Calculated properties

binary-encounter-Bethe (BEB) theory on G0W0 levels//ωB97X-D3(BJ) predicts that gaseous SiH(NH2)3 (name: triaminosilane) (remark: not checked against measurements) has an ionization rate constant Kiz for Maxwellian electrons at Te = 2 eV of 3.5e-16 m³/s, an ionization rate constant Kiz for Maxwellian electrons at Te = 3 eV of 2.7e-15 m³/s, an ionization rate constant Kiz for Maxwellian electrons at Te = 5 eV of 1.7e-14 m³/s and an ionization rate constant Kiz for Maxwellian electrons at Te = 10 eV of 8.5e-14 m³/s. binary-encounter-Bethe (BEB) theory on G0W0 levels//ωB97X-D3(BJ) predicts that gaseous W(CO)5(PMe3) (name: pentacarbonyl(trimethylphosphine)tungsten) (remark: not checked against measurements) has an ionization rate constant Kiz for Maxwellian electrons at Te = 2 eV of 1.8e-15 m³/s, an ionization rate constant Kiz for Maxwellian electrons at Te = 3 eV of 1e-14 m³/s, an ionization rate constant Kiz for Maxwellian electrons at Te = 5 eV of 5.2e-14 m³/s and an ionization rate constant Kiz for Maxwellian electrons at Te = 10 eV of 2.4e-13 m³/s. binary-encounter-Bethe (BEB) theory on G0W0 levels//ωB97X-D3(BJ) gives gaseous HfBr2 (name: hafnium dibromide) (remark: not checked against measurements; spin-contaminated) an ionization rate constant Kiz for Maxwellian electrons at Te = 2 eV of 9.6e-16 m³/s, an ionization rate constant Kiz for Maxwellian electrons at Te = 3 eV of 6e-15 m³/s, an ionization rate constant Kiz for Maxwellian electrons at Te = 5 eV of 3.1e-14 m³/s and an ionization rate constant Kiz for Maxwellian electrons at Te = 10 eV of 1.3e-13 m³/s. binary-encounter-Bethe (BEB) theory on G0W0 levels//ωB97X-D3(BJ) predicts that gaseous V(SMe)4 (name: tetrakis(methanethiolato)vanadium) (remark: not checked against measurements) has an ionization rate constant Kiz for Maxwellian electrons at Te = 2 eV of 1.6e-15 m³/s, an ionization rate constant Kiz for Maxwellian electrons at Te = 3 eV of 1.1e-14 m³/s, an ionization rate constant Kiz for Maxwellian electrons at Te = 5 eV of 5.9e-14 m³/s and an ionization rate constant Kiz for Maxwellian electrons at Te = 10 eV of 2.7e-13 m³/s. binary-encounter-Bethe (BEB) theory on Hartree-Fock orbitals with an ωB97M-V threshold gives gaseous La(NH2)(NMe2)2 (name: amidobis(dimethylamido)lanthanum) (remark: not checked against measurements) an ionization rate constant Kiz for Maxwellian electrons at Te = 2 eV of 1.2e-15 m³/s, an ionization rate constant Kiz for Maxwellian electrons at Te = 3 eV of 7.2e-15 m³/s, an ionization rate constant Kiz for Maxwellian electrons at Te = 5 eV of 3.8e-14 m³/s and an ionization rate constant Kiz for Maxwellian electrons at Te = 10 eV of 1.8e-13 m³/s. binary-encounter-Bethe (BEB) theory on G0W0 levels//ωB97X-D3(BJ) predicts that gaseous Re(NH2) (name: amidorhenium) (remark: not checked against measurements) has an ionization rate constant Kiz for Maxwellian electrons at Te = 2 eV of 1.4e-15 m³/s, an ionization rate constant Kiz for Maxwellian electrons at Te = 3 eV of 6.7e-15 m³/s, an ionization rate constant Kiz for Maxwellian electrons at Te = 5 eV of 2.8e-14 m³/s and an ionization rate constant Kiz for Maxwellian electrons at Te = 10 eV of 1e-13 m³/s. binary-encounter-Bethe (BEB) theory on G0W0 levels//ωB97X-D3(BJ) gives gaseous WCl5(NEtMe) (name: pentachloro(ethylmethylamido)tungsten) (remark: not checked against measurements) an ionization rate constant Kiz for Maxwellian electrons at Te = 2 eV of 7.5e-16 m³/s, an ionization rate constant Kiz for Maxwellian electrons at Te = 3 eV of 6.7e-15 m³/s, an ionization rate constant Kiz for Maxwellian electrons at Te = 5 eV of 4.6e-14 m³/s and an ionization rate constant Kiz for Maxwellian electrons at Te = 10 eV of 2.4e-13 m³/s. binary-encounter-Bethe (BEB) theory on G0W0 levels//ωB97X-D3(BJ) gives gaseous MgCp(iPr) (name: (cyclopentadienyl)(isopropyl)magnesium) (remark: not checked against measurements) an ionization rate constant Kiz for Maxwellian electrons at Te = 2 eV of 1.1e-15 m³/s, an ionization rate constant Kiz for Maxwellian electrons at Te = 3 eV of 7.2e-15 m³/s, an ionization rate constant Kiz for Maxwellian electrons at Te = 5 eV of 4e-14 m³/s and an ionization rate constant Kiz for Maxwellian electrons at Te = 10 eV of 1.9e-13 m³/s. binary-encounter-Bethe (BEB) theory on Hartree-Fock orbitals with an ωB97M-V threshold predicts that gaseous OsOCl (name: chlorooxoosmium) (remark: not checked against measurements) has an ionization rate constant Kiz for Maxwellian electrons at Te = 2 eV of 2.2e-16 m³/s and an ionization rate constant Kiz for Maxwellian electrons at Te = 3 eV of 1.8e-15 m³/s. binary-encounter-Bethe (BEB) theory on G0W0 levels//ωB97X-D3(BJ) predicts that gaseous CoF(CO)3 (name: tricarbonylfluorocobalt) (remark: not checked against measurements; a ground state's spin is unsure) has an ionization rate constant Kiz for Maxwellian electrons at Te = 2 eV of 2.2e-16 m³/s, an ionization rate constant Kiz for Maxwellian electrons at Te = 3 eV of 1.8e-15 m³/s, an ionization rate constant Kiz for Maxwellian electrons at Te = 5 eV of 1.2e-14 m³/s and an ionization rate constant Kiz for Maxwellian electrons at Te = 10 eV of 7.1e-14 m³/s. binary-encounter-Bethe (BEB) theory on G0W0 levels//ωB97X-D3(BJ) predicts that gaseous RuCpEt (name: (cyclopentadienyl)(ethyl)ruthenium) (remark: not checked against measurements) has an ionization rate constant Kiz for Maxwellian electrons at Te = 2 eV of 2.2e-15 m³/s, an ionization rate constant Kiz for Maxwellian electrons at Te = 3 eV of 1.2e-14 m³/s, an ionization rate constant Kiz for Maxwellian electrons at Te = 5 eV of 5.4e-14 m³/s and an ionization rate constant Kiz for Maxwellian electrons at Te = 10 eV of 2.2e-13 m³/s. binary-encounter-Bethe (BEB) theory on G0W0 levels//ωB97X-D3(BJ) predicts that gaseous MoCl2(PMe3)2 (name: dichlorobis(trimethylphosphine)molybdenum) (remark: not checked against measurements; a ground state's spin is unsure) has an ionization rate constant Kiz for Maxwellian electrons at Te = 2 eV of 2.4e-15 m³/s, an ionization rate constant Kiz for Maxwellian electrons at Te = 3 eV of 1.5e-14 m³/s, an ionization rate constant Kiz for Maxwellian electrons at Te = 5 eV of 7.7e-14 m³/s and an ionization rate constant Kiz for Maxwellian electrons at Te = 10 eV of 3.4e-13 m³/s. binary-encounter-Bethe (BEB) theory on G0W0 levels//ωB97X-D3(BJ) gives gaseous BMe3(OH2) (name: aquatrimethylboron) (remark: not checked against measurements) an ionization rate constant Kiz for Maxwellian electrons at Te = 2 eV of 2.7e-16 m³/s, an ionization rate constant Kiz for Maxwellian electrons at Te = 3 eV of 2.5e-15 m³/s, an ionization rate constant Kiz for Maxwellian electrons at Te = 5 eV of 1.8e-14 m³/s and an ionization rate constant Kiz for Maxwellian electrons at Te = 10 eV of 1e-13 m³/s. binary-encounter-Bethe (BEB) theory on G0W0 levels//ωB97X-D3(BJ) predicts that gaseous Ru(allyl)I (name: (allyl)iodoruthenium) (remark: not checked against measurements) has an ionization rate constant Kiz for Maxwellian electrons at Te = 2 eV of 1.3e-15 m³/s, an ionization rate constant Kiz for Maxwellian electrons at Te = 3 eV of 8.2e-15 m³/s, an ionization rate constant Kiz for Maxwellian electrons at Te = 5 eV of 4.1e-14 m³/s and an ionization rate constant Kiz for Maxwellian electrons at Te = 10 eV of 1.7e-13 m³/s. binary-encounter-Bethe (BEB) theory on G0W0 levels//ωB97X-D3(BJ) gives gaseous BMeBr2 (name: dibromo(methyl)borane) (remark: not checked against measurements) an ionization rate constant Kiz for Maxwellian electrons at Te = 2 eV of 3.3e-16 m³/s, an ionization rate constant Kiz for Maxwellian electrons at Te = 3 eV of 3e-15 m³/s, an ionization rate constant Kiz for Maxwellian electrons at Te = 5 eV of 2e-14 m³/s and an ionization rate constant Kiz for Maxwellian electrons at Te = 10 eV of 1e-13 m³/s. binary-encounter-Bethe (BEB) theory on G0W0 levels//ωB97X-D3(BJ) predicts that gaseous SiH(SH) (name: hydrido(sulfanyl)silicon) (remark: not checked against measurements) has an ionization rate constant Kiz for Maxwellian electrons at Te = 2 eV of 4.2e-16 m³/s, an ionization rate constant Kiz for Maxwellian electrons at Te = 3 eV of 3e-15 m³/s, an ionization rate constant Kiz for Maxwellian electrons at Te = 5 eV of 1.7e-14 m³/s and an ionization rate constant Kiz for Maxwellian electrons at Te = 10 eV of 7.5e-14 m³/s. binary-encounter-Bethe (BEB) theory on G0W0 levels//ωB97X-D3(BJ) gives gaseous Ni(C2Me2)(CO)2 (name: (2-butyne)dicarbonylnickel) (remark: not checked against measurements) an ionization rate constant Kiz for Maxwellian electrons at Te = 2 eV of 6.8e-16 m³/s, an ionization rate constant Kiz for Maxwellian electrons at Te = 3 eV of 4.3e-15 m³/s, an ionization rate constant Kiz for Maxwellian electrons at Te = 5 eV of 2.5e-14 m³/s and an ionization rate constant Kiz for Maxwellian electrons at Te = 10 eV of 1.3e-13 m³/s. binary-encounter-Bethe (BEB) theory on G0W0 levels//ωB97X-D3(BJ) gives gaseous GeMe3(OH) (name: hydroxytrimethylgermane) (remark: not checked against measurements) an ionization rate constant Kiz for Maxwellian electrons at Te = 2 eV of 2.6e-16 m³/s, an ionization rate constant Kiz for Maxwellian electrons at Te = 3 eV of 2.5e-15 m³/s, an ionization rate constant Kiz for Maxwellian electrons at Te = 5 eV of 1.8e-14 m³/s and an ionization rate constant Kiz for Maxwellian electrons at Te = 10 eV of 1e-13 m³/s. binary-encounter-Bethe (BEB) theory on G0W0 levels//ωB97X-D3(BJ) predicts that gaseous MgS (name: magnesium monosulfide) (remark: not checked against measurements) has an ionization rate constant Kiz for Maxwellian electrons at Te = 2 eV of 1.8e-15 m³/s, an ionization rate constant Kiz for Maxwellian electrons at Te = 3 eV of 8.9e-15 m³/s, an ionization rate constant Kiz for Maxwellian electrons at Te = 5 eV of 3.6e-14 m³/s and an ionization rate constant Kiz for Maxwellian electrons at Te = 10 eV of 1.2e-13 m³/s. binary-encounter-Bethe (BEB) theory on G0W0 levels//ωB97X-D3(BJ) predicts that gaseous VCl (name: vanadium monochloride) (remark: not checked against measurements) has an ionization rate constant Kiz for Maxwellian electrons at Te = 2 eV of 6.4e-16 m³/s, an ionization rate constant Kiz for Maxwellian electrons at Te = 3 eV of 3.8e-15 m³/s, an ionization rate constant Kiz for Maxwellian electrons at Te = 5 eV of 1.9e-14 m³/s and an ionization rate constant Kiz for Maxwellian electrons at Te = 10 eV of 7.6e-14 m³/s. binary-encounter-Bethe (BEB) theory on G0W0 levels//ωB97X-D3(BJ) predicts that gaseous Ni(CO)3(OH2) (name: aquatricarbonylnickel) (remark: not checked against measurements) has an ionization rate constant Kiz for Maxwellian electrons at Te = 2 eV of 6e-16 m³/s, an ionization rate constant Kiz for Maxwellian electrons at Te = 3 eV of 3.5e-15 m³/s, an ionization rate constant Kiz for Maxwellian electrons at Te = 5 eV of 1.9e-14 m³/s and an ionization rate constant Kiz for Maxwellian electrons at Te = 10 eV of 9.5e-14 m³/s. binary-encounter-Bethe (BEB) theory on G0W0 levels//ωB97X-D3(BJ) predicts that gaseous Sn(SMe)4 (name: tetrakis(methanethiolato)tin) (remark: not checked against measurements) has an ionization rate constant Kiz for Maxwellian electrons at Te = 2 eV of 1.5e-15 m³/s, an ionization rate constant Kiz for Maxwellian electrons at Te = 3 eV of 1e-14 m³/s, an ionization rate constant Kiz for Maxwellian electrons at Te = 5 eV of 5.8e-14 m³/s and an ionization rate constant Kiz for Maxwellian electrons at Te = 10 eV of 2.7e-13 m³/s. binary-encounter-Bethe (BEB) theory on G0W0 levels//ωB97X-D3(BJ) predicts that gaseous Hthd (name: 2,2,6,6-tetramethyl-3,5-heptanedione (enol)) (remark: not checked against measurements) has an ionization rate constant Kiz for Maxwellian electrons at Te = 2 eV of 5.9e-16 m³/s, an ionization rate constant Kiz for Maxwellian electrons at Te = 3 eV of 5.2e-15 m³/s, an ionization rate constant Kiz for Maxwellian electrons at Te = 5 eV of 3.7e-14 m³/s and an ionization rate constant Kiz for Maxwellian electrons at Te = 10 eV of 2.1e-13 m³/s. binary-encounter-Bethe (BEB) theory on G0W0 levels//ωB97X-D3(BJ) gives gaseous EtNH2 (name: ethylamine) (remark: not checked against measurements) an ionization rate constant Kiz for Maxwellian electrons at Te = 2 eV of 1.7e-16 m³/s, an ionization rate constant Kiz for Maxwellian electrons at Te = 3 eV of 1.5e-15 m³/s, an ionization rate constant Kiz for Maxwellian electrons at Te = 5 eV of 1e-14 m³/s and an ionization rate constant Kiz for Maxwellian electrons at Te = 10 eV of 5.7e-14 m³/s. binary-encounter-Bethe (BEB) theory on G0W0 levels//ωB97X-D3(BJ) gives gaseous C2F6 (name: hexafluoroethane) (remark: not checked against measurements) an ionization rate constant Kiz for Maxwellian electrons at Te = 2 eV of 1.2e-17 m³/s, an ionization rate constant Kiz for Maxwellian electrons at Te = 3 eV of 2.5e-16 m³/s, an ionization rate constant Kiz for Maxwellian electrons at Te = 5 eV of 3.5e-15 m³/s and an ionization rate constant Kiz for Maxwellian electrons at Te = 10 eV of 3.3e-14 m³/s. binary-encounter-Bethe (BEB) theory on G0W0 levels//ωB97X-D3(BJ) predicts that gaseous MoMeF2 (name: difluoro(methyl)molybdenum) (remark: not checked against measurements) has an ionization rate constant Kiz for Maxwellian electrons at Te = 2 eV of 2.8e-16 m³/s, an ionization rate constant Kiz for Maxwellian electrons at Te = 3 eV of 2.1e-15 m³/s, an ionization rate constant Kiz for Maxwellian electrons at Te = 5 eV of 1.3e-14 m³/s and an ionization rate constant Kiz for Maxwellian electrons at Te = 10 eV of 6.9e-14 m³/s. binary-encounter-Bethe (BEB) theory on G0W0 levels//ωB97X-D3(BJ) gives gaseous NbCl5(C2H4) (name: pentachloro(ethylene)niobium) (remark: not checked against measurements) an ionization rate constant Kiz for Maxwellian electrons at Te = 2 eV of 5.3e-16 m³/s, an ionization rate constant Kiz for Maxwellian electrons at Te = 3 eV of 5.1e-15 m³/s, an ionization rate constant Kiz for Maxwellian electrons at Te = 5 eV of 3.6e-14 m³/s and an ionization rate constant Kiz for Maxwellian electrons at Te = 10 eV of 1.9e-13 m³/s. binary-encounter-Bethe (BEB) theory on G0W0 levels//ωB97X-D3(BJ) predicts that gaseous SbCl2(SMe) (name: dichloro(methanethiolato)antimony) (remark: not checked against measurements) has an ionization rate constant Kiz for Maxwellian electrons at Te = 2 eV of 5.6e-16 m³/s, an ionization rate constant Kiz for Maxwellian electrons at Te = 3 eV of 4.6e-15 m³/s, an ionization rate constant Kiz for Maxwellian electrons at Te = 5 eV of 2.9e-14 m³/s and an ionization rate constant Kiz for Maxwellian electrons at Te = 10 eV of 1.4e-13 m³/s. binary-encounter-Bethe (BEB) theory on G0W0 levels//ωB97X-D3(BJ) gives gaseous PMe2(OiPr) (name: isopropoxydimethylphosphine) (remark: not checked against measurements) an ionization rate constant Kiz for Maxwellian electrons at Te = 2 eV of 5.5e-16 m³/s, an ionization rate constant Kiz for Maxwellian electrons at Te = 3 eV of 4.2e-15 m³/s, an ionization rate constant Kiz for Maxwellian electrons at Te = 5 eV of 2.7e-14 m³/s and an ionization rate constant Kiz for Maxwellian electrons at Te = 10 eV of 1.4e-13 m³/s. binary-encounter-Bethe (BEB) theory on G0W0 levels//ωB97X-D3(BJ) gives gaseous CF3Br (name: bromotrifluoromethane) (remark: not checked against measurements) an ionization rate constant Kiz for Maxwellian electrons at Te = 2 eV of 8.8e-17 m³/s, an ionization rate constant Kiz for Maxwellian electrons at Te = 3 eV of 9.3e-16 m³/s, an ionization rate constant Kiz for Maxwellian electrons at Te = 5 eV of 7.4e-15 m³/s and an ionization rate constant Kiz for Maxwellian electrons at Te = 10 eV of 4.6e-14 m³/s. binary-encounter-Bethe (BEB) theory on G0W0 levels//ωB97X-D3(BJ) gives gaseous Pd(allyl)(OH) (name: (allyl)(hydroxo)palladium) (remark: not checked against measurements) an ionization rate constant Kiz for Maxwellian electrons at Te = 2 eV of 6.3e-16 m³/s, an ionization rate constant Kiz for Maxwellian electrons at Te = 3 eV of 4.4e-15 m³/s, an ionization rate constant Kiz for Maxwellian electrons at Te = 5 eV of 2.5e-14 m³/s and an ionization rate constant Kiz for Maxwellian electrons at Te = 10 eV of 1.2e-13 m³/s. binary-encounter-Bethe (BEB) theory on Hartree-Fock orbitals with an ωB97M-V threshold gives gaseous SbCl2(NEtMe) (name: dichloro(ethylmethylamido)antimony) (remark: not checked against measurements) an ionization rate constant Kiz for Maxwellian electrons at Te = 2 eV of 5e-16 m³/s, an ionization rate constant Kiz for Maxwellian electrons at Te = 3 eV of 4e-15 m³/s, an ionization rate constant Kiz for Maxwellian electrons at Te = 5 eV of 2.6e-14 m³/s and an ionization rate constant Kiz for Maxwellian electrons at Te = 10 eV of 1.4e-13 m³/s.